PBEsol run on Σ3 (112)[1-10] symmetric tilt grain boundary in L1₂ Al3Sc with Mn at the Sc site, number of solute atoms per unit GB area = 0.61 nm⁻² (remark: not checked against measurements) finished: minimum E_seg with respect to an equivalent bulk Al3Sc site (negative if bound) = -0.98 eV